## RbLiCdS2 (space group F222, orthorhombic)
evGW0@r²SCAN results
computed energy gap: 3.71 eV

## TaMoN (space group P4/nmm, tetragonal), Au substituting for Mo, on 1 of 8 sublattice sites
r²SCAN+SOC results
substitutional energy: 2.22 eV

## Cr2ZrS4, (001)-cut slab, ≈11-Å-thick layer with the outermost S substituted by Se, indices in the ordered crystal's lattice basis
PBEsol+DMFT results
computed energy gap: 0.00 eV

## Ca3As2P (space group P-62m, hexagonal), La substituting for Ca (site 2 of 2), on 1 of 18 sublattice sites
PBEsol results
substitutional energy: -0.41 eV

## LaGaAl3 (space group I4mm, tetragonal)
r²SCAN results
density of states N(E) averaged over approximately EF ± 0.2 eV: 0.494 states/eV per atom

## CdTiN2 (space group Pna21)
PBEsol results
average volume per atom: 13.8 Å³/atom

## GeSbTe3 (space group R-3), sheet, 1 layer
rVV10 results
valence band maximum below the vacuum level: 5.14 eV

## InAlO3 (space group Pnma), (100) surface, 10.5 Å film
HSE06 results
electron affinity χ: 4.29 eV

## ordered ScSe0.5S0.5 (space group R3m, rhombohedral), neutral C interstitial, 52-atom simulation cell, with respect to the elemental phases
AM05 results
remark: doubtful: it includes the strain energy of another functional's geometry
ΔEf: 3.05 eV

## NbPo2H (space group R3m, rhombohedral), 2D sheet, 3-layer slab
HSE06+D3 results
electron affinity χ: 3.35 eV

## RbCl2 (space group I4/mmm, tetragonal), (100) face, 9.0 Å thick film
HISS results
electron affinity χ: 3.00 eV

## CoFe (space group Cmme, orthorhombic), (010) face, 4.0 Å thick film
LDA results
density of states N(E) averaged over approximately EF ± 0.2 eV: 1.110 states/eV per atom
spin polarization P close to the Fermi level: -60.79 %
max. atomic spin moment ms: 2.675 μB

## CaSiN2 (space group I-42d, tetragonal), (110) face, 3.7 Å thick film
HSEsol results
computed energy gap: 3.23 eV
observed: bulk CaSiN2 (orthorhombic, Pbca): optical gap 4.16 eV (powder, diffuse reflection spectrum)

## Ti4CrN5 (space group R-3m, rhombohedral), neutral Ti vacancy (site 1 of 2), 40-atom simulation cell
HSE06 results
total spin moment ms of the cell: 8.166 μB
max. atomic spin moment ms: 2.408 μB

## NaLi2Ba3SbBi2 (space group Amm2, orthorhombic)
WC results
average volume per atom: 33.5 Å³/atom

## D019 Ti3Sn (space group P63/mmc), (10-11) surface, 10.3 Å film
HSE06 results
vacuum work function: 3.46 eV

## CuGePSe (space group R3m), (11-20) surface, 9.6 Å film
r²SCAN+SOC results
computed minimum direct band gap: 0.372 eV

## AlPSiS, neutral S-on-P antisite in a sheet, 48-atom cell, from the pure elements
PBEsol results
ΔEf: 0.34 eV

## CaPd2GeSi (space group P4/nmm), neutral Si vacancy, 40-atom cell
r²SCAN results
mean outward NN displacement Δr around the defect: 0.161 Å
maximum host-atom displacement Δr_max: 0.579 Å

## Fe3Pt (space group Pm-3n, cubic)
PBEsol+DMFT results
largest long-lived d-shell local moment in the paramagnetic state: 2.427 μB
maximum equal-time d-shell moment: 2.709 μB

## WMo4Rh5 (space group P4/mmm)
HSE06 results
compression modulus: 311 GPa

## Mg2Pd5Ag4Au (space group Cm, monoclinic)
r²SCAN results
density ρ: 10.39 g/cm3
mean nearest-neighbour (NN) spacing: 2.782 Å
unit-cell parameter a: 11.92 Å
lattice constant b: 4.066 Å
length of lattice vector c: 8.890 Å
conventional unit cell angle β: 116.2 degrees

## Y5Bi4S (space group I4/m), (110) surface, 20.4 Å film
PBEsol results
density of states N(E) averaged over approximately EF ± 0.2 eV: 0.306 states/eV per atom

## Mg4La2PtAg (space group Amm2, orthorhombic), neutral Mg vacancy (next to 2 Ag, 5 La, 4 Mg and 1 Pt), 32-atom simulation cell, with respect to the elemental phases
PET-OMat-S (machine-learned potential) results
ΔEf: 1.27 eV